Compound, Symmetry, System, Theory, Remark, Result
Si–O bond cleavage in Si(OH)₃-OH by H2O in the aqueous phase, -, "no explicit water beyond the model, etchant concentration 1 mol·L⁻¹, secondary associative path (not the lowest found)", LC-ωPBE-D3(BJ)/SMD//B3LYP-D4, this method missed its lab check, maximum Gibbs energy rise from the reactants or any minimum to a later transition state at 25 °C 140.2 kJ/mol
"bare Si0.5Ge0.5(100), with buckled dimers (p(2×2))", -, "Pt atom (in C8H13Pt; bonded to 3 C, and to Ge of the surface) of reacted Pt(MeCp)Me3 (split into C8H13Pt (on Ge and Si) and CH3 (on Si)), coverage 0.82 per nm²", HSE06 ΔSCF on r2SCAN+rVV10 geometries, "its lab check passed, but had no case like this; one random arrangement of the alloy; its calibration, in a metal, may not carry over; other products may be lower; less sure, as electrons probably drifted into a level that the hole pulls down; less sure for a transition metal in a compound", "Pt 4f7/2 core-level binding energy (CLBE, from the surface's pre-adsorption vacuum level, aligned to one measured peak) 77.81 eV"
reaction of HF with SiF₃(SiH₂SiH₃) in water to give SiF₄ and Si₂H₆, -, "1 M in pure H2O, no dissociation, no explicit solvent waters", DLPNO-CCSD(T)/CBS//B3LYP-D4 plus ωB97M-V/SMD solvation, checked against only a few measurements; the continuum hydrates HF too weakly, Gibbs free energy of reaction at 25 °C -131.5 kJ/mol
intermediate complex in the ligand exchange RuHF₄ + BH₃ → RuH₂F₃ + BH₂F in the gas phase, -, "quartet, with both the old and the new bonds", r2SCAN-D4//ωB97X-D3(BJ), not checked against measurements, ΔH_298 with respect to the isolated reactants -95.3 kJ/mol
amorphous 5:1:3 indium-gallium-zinc oxide, -, "In atom (neighbours O at 2.06, 2.11, 2.20, 2.28 and 2.60 Å; nearest metal In at 3.23 Å; 2.1 Å from the defect) at an O vacancy holding one H (charge 0; as H on metal; the missing O was bonded to 2 In and 2 Zn; nearest metals Zn at 2.0 Å, In at 2.1 Å, In at 2.1 Å, Zn at 3.2 Å and Zn at 3.5 Å)", HSE06 on r2SCAN geometries, not checked against measurements; a learned potential made the glass; it may ionize in a larger cell; this method's Ga and In couplings were 30 to 70% too small in two measured radicals; the isotropic part lacks core polarization; this form is never the stable one in HSE06, ¹¹⁵In Fermi contact hyperfine coupling 1200 MHz; smallest-magnitude eigenvalue of the In-115 hyperfine matrix 1166 MHz; middle eigenvalue of the In-115 hyperfine matrix (ordered by magnitude) 1169 MHz; ¹¹⁵In HFCC (largest-magnitude principal component) 1264 MHz
alpha-quartz germanium dioxide, -, Feᵢ, DD-RSH-CAM, a lower state may be missing; this method missed its lab check on levels, emission FWHM at 300 K for electron capture in charge state +3 0.74 eV
hexagonal molybdenum phosphide, P6̄m2, "Be diffusion by exchange with a vacancy, at a Mo lattice site with a paired Mo vacancy, rich limits bounded by the pure elements or by spontaneously forming vacancies, no competing compounds included", PBEsol on r2SCAN geometries, the same calculation in r2SCAN missed its lab check; a structure wasn't relaxed in its final electronic state; an upper bound; diffusion in real samples may be far faster, "activation energy of diffusion with equilibrium vacancies, Mo-rich 6.15 eV; activation energy of diffusion with equilibrium vacancies, P-rich 4.63 eV"
InF₃(011̄2) surface, -, "ligand transfer F* + SnCl4 → Cl* + SnFCl3, which hands Cl to a top In atom (originally bonded to 6 F), simulation cell with a 1.17 nm² cross-section parallel to the surface", rev-vdW-DF2//r2SCAN+rVV10, r2SCAN+rVV10 missed its lab check on barriers; a higher saddle may lie on the way; a lower path may exist; the barrier may be largely the molecule's release from another site; the saddle may be that of another motion, "intrinsic activation energy (relative to the adsorbed reactant) 0.85 eV; transition-state energy relative to the separated reactants -0.35 eV; Ea,rev (from an intermediate) 0.44 eV"
Mn diffusion along the coherent interface of Cu(111) with two sheets of h-BN, -, "near-coincidence 1:1 cell, rotated through 0°, BN layer under 0.7% and 0.7% in-plane strain", RPBE+D4, the same calculation in r2SCAN missed its lab check; an idealized interface, "Ea along [1̄01], with any defect formation energy included 1.42 eV; Ea along [12̄1], with any defect formation energy included 1.42 eV"
interstitial H in amorphous In-Ge oxide (In:Ge = 5:1), -, mean over sites, r2SCAN meta-GGA, "a learned potential made the glass; not checked against measurements; leaves out levels buried in the valence band, so may be too shallow; some of its traps are shallow in r2SCAN, and may ionise in a larger cell", "εKS − ε_CBM for the occupied defect state, charge -1, hydroxyl with two trapped electrons beside it -0.38 eV"
reaction Ir(cod)(Cp)* → Ir(Cp)* + cod* on Ir(111) precovered with 1.2 (Cp) per nm², -, "1.61 nm² cell, cod: 1,5-cyclooctadiene", harmonic transition-state theory on optB88-vdW//rev-vdW-DF2, "the same calculation in rev-vdW-DF2 missed its lab check on clean surfaces' barriers; a stray imaginary mode, so a lower structure may lie near; DFT didn't follow the whole path; may be too fast, as any rise to the separated fragments isn't counted", "base-10 logarithm of the forward reaction rate constant in s⁻¹ at 200 °C -8.3; base-10 logarithm of the forward reaction rate constant in s⁻¹ at 300 °C -4.4; base-10 logarithm of the forward reaction rate constant in s⁻¹ at 400 °C -1.7; log10 γ (reaction probability per gas-phase collision with the surface, no blocking by the layer, 300 °C) -11.3"
amorphous In-Zn-O with In:Zn = 1:3, -, "Zn atom (bonded to 4 O; 2.45 Å from the defect) at an O vacancy with one H 3.9 Å away (charge -1; as H on metal; the missing O was bonded to 1 In and 3 Zn; the metals nearest to the vacant site are Zn at 1.5 Å, Zn at 1.7 Å, Zn at 1.8 Å, Zn at 2.6 Å and Zn at 2.9 Å)", LAK on r2SCAN geometries, "such values missed their lab check; a learned potential made the glass; metals trap two of the electrons, and in HSE06 such forms are almost never as stable as charge +1", ⁶⁷Zn C_Q 10.6 MHz
gaseous GaF, -, name: gallium monofluoride, binary-encounter-Bethe (BEB) theory on G0W0 levels//ωB97X-D3(BJ), not checked against measurements, electron energy E_max at peak ionization cross section 96 eV
amorphous Ga-Zn-O with Ga:Zn = 5:1, -, "O vacancy holding one H (charge 0; as H on metal; the missing O was bonded to 3 Ga; nearest metals Ga at 2.0 Å, Ga at 2.0 Å, Ga at 2.1 Å, Ga at 3.2 Å and Ga at 3.4 Å)", LAK on r2SCAN geometries, not checked against measurements; a learned potential made the glass; it may ionize in a larger cell; this form is never the stable one in HSE06, "standard deviation of the full EPR spectrum due to In, Ga and H hyperfine splittings 177.4 mT; rms EPR linewidth ΔB_rms (whole pattern, In, Ga and H hyperfine structure, top-contributing nucleus left out) 14.7 mT; effective fraction of the ~170-atom cell over which the spin is delocalised (participation ratio) 0.023"
"Se-doped InGaZnO₄ (R3m, 11.1% of Ga sites substituted, 1.4×10²¹ cm⁻³)", -, "crystalline, separate Ga and Zn layers, periodic dopants (q = 0, site sym. m), undoped r2SCAN cell, w/o SOC", r2SCAN meta-GGA, not checked against measurements, calculated bandgap of the undoped material 1.749 eV
hexacoordinate site on the (011̄2) face of GaF₃, -, "reaction Ga(acac)2* + F* → Ga vacancy + GaF(acac)2(g) at a top Ga atom (originally bonded to 6 F), simulation cell with a 2.01 nm² cross-section parallel to the surface", rev-vdW-DF2//r2SCAN+rVV10, not checked against measurements; a state may be metastable, energy required for desorption of the etch product 3.98 eV
amorphous 1:1:4 indium-gallium-zinc oxide, -, "O atom (bonded to 1 In and 2 Zn; to 2 In and 2 Zn without the defect; 1.54 Å from the defect) at interstitial H (charge -1; as a hydroxyl; nearest metals Zn at 2.3 Å, Zn at 2.5 Å, Zn at 2.5 Å, Zn at 2.6 Å and Zn at 2.9 Å)", LAK on r2SCAN geometries, "such values missed their lab check; a learned potential made the glass; metals trap two of the electrons, and in HSE06 such forms are almost never as stable as charge +1; includes a lasting rearrangement of the glass", nuclear quadrupole coupling constant C_Q of ¹⁷O 2.30 MHz
HZO, Pc, "Al_Zr–C_O complex, polar orthorhombic phase, Hf and Zr in alternate (001) planes, charge 0, spin 1/2, on the O site with 1 Hf and 2 Zr at a mean 2.11 Å, about C1 symmetry, nucleus: O with 1 C at 1.48 Å, 1 Zr at 2.11 Å and 2 Hf at 2.21 to 2.84 Å, 1.48 Å from the atom with the most spin", HSE06 hybrid DFT, -, oxygen-17 hyperfine interaction tensor eigenvalue closest to zero 4.42 MHz; ¹⁷O HFC principal value Aii (second largest in magnitude) 6.47 MHz; ¹⁷O HFC principal value Aii (greatest in magnitude) -26.3 MHz; core spin-polarisation contribution to A_iso(¹⁷O) 7.27 MHz
"MoSi₂(110) surface step SiCl₂(a) → SiCl(a) + Cl(a) (tetragonal phase, Mo/Si-terminated)", -, -, rev-vdW-DF2, -, breaking Cl-Si bond distance at the TS 2.73 angstrom; magnitude of the imaginary frequency at the transition state in the rigid-slab approximation 102 1/cm; net charge on the adsorbate at the saddle point (Bader partitioning) -0.77 e; zero-point vibrational energy correction to the forward reaction barrier -0.01 eV
the reactant complex of the gas-phase protolysis WOCl4 + CH3CH(CH3)OH → WO(CH3CH(CH3)O)Cl3 + HCl, -, singlet, PW6B95-D3(BJ)//ωB97X-D3(BJ), not checked against measurements, ΔH_298 with respect to the isolated reactants -77.7 kJ/mol
β-Si₃N₄(0001) surface with 6.0 NH₂ and 6.0 NH groups per nm², -, "N atom (in C8H20N3W; bonded to C and W; one of 2 alike) of the adsorbed product of the step N-W(NtBu)2(NMe2)* + NH3 → N-W(NtBu)2(NH2)* + HNMe2 (earlier: W(NtBu)2(NMe2)2 binds at N-H and loses NMe2 as HNMe2), surface coverage 0.67 nm⁻²", r2SCAN ΔSCF on r2SCAN+rVV10 geometries, "its lab check passed, but had no case like this; the product may have lower forms", "N 1s core-level binding energy (CLBE, from the surface's pre-adsorption vacuum level, aligned to one measured peak) 401.12 eV; binding energy offset of the nitrogen 1s photoemission peak from the substrate's own peak 0.70 eV; N 1s BE shift from the substrate line (initial-state part only) 1.14 eV; ΔBE_final(N 1s) vs. substrate peak -0.44 eV"
gas-phase DEA reaction BH₂(NiPr₂) + e⁻ → BH(NiPr₂) + H⁻, -, -, ωB97M-V//ωB97X-D3(BJ), not checked against measurements, 0 K thermochemical threshold energy 3.79 eV
Mo(C6H6)2 adsorbed on Mo(321) precovered with 1.2 C6H6 per nm², -, 1.67 nm² cell, RPBE//rev-vdW-DF2, "the same calculation in rev-vdW-DF2 missed its lab check on clean surfaces; an adsorbate's ring lies on the surface, and has nearly left its metal", adsorption energy (negative values indicate binding) -1.14 eV; weakening of adsorption relative to the clean surface (positive if weaker) 1.47 eV
"gallium and vanadium co-doped Hf₀.₅Zr₀.₅O₂, antipolar orthorhombic phase (Pbca), at 9.38% and 9.38% of cation sites, respectively", -, "stress-free, Hf₁₃Zr₁₃Ga₃V₃O₆₄ SQS supercell, one configuration", HSE06 on r2SCAN+rVV10 geometries, not checked against measurements, energy above the polar orthorhombic phase (Pca2_1) 58.6 meV per formula unit